DFT results

trigonal Cu2ZnSiO4 in P-3m1, no. 164 by GGA-PBEsol -> magnetic moment per atom 0.00 Bohr magnetons per atom
monoclinic Co3NiCu2 in Cm, no. 8, under uniaxial strain of -1% in the [010] direction by RPBE -> magnetic moment per atom 0.94 Bohr magnetons per atom
K4NaMnO4 in Pmmn by PBE+U -> magnetic moment per atom 0.40 Bohr magnetons per atom
cubic Fe4P in Pm-3m, no. 221 by LDA -> magnetic moment per atom 1.77 Bohr magnetons per atom